oxygen vacancy (V_O) in amorphous indium zinc oxide with In:Zn = 1:5, 150-atom sample no. 5 by HSE06 (relaxed in HSE06) + transition-state theory with r2SCAN prefactors (remark: a learned potential made the glass; not checked against measurements) → log10 of the diffusivity's Arrhenius prefactor in cm²/s (charge +2, 100 to 400 °C) -0.3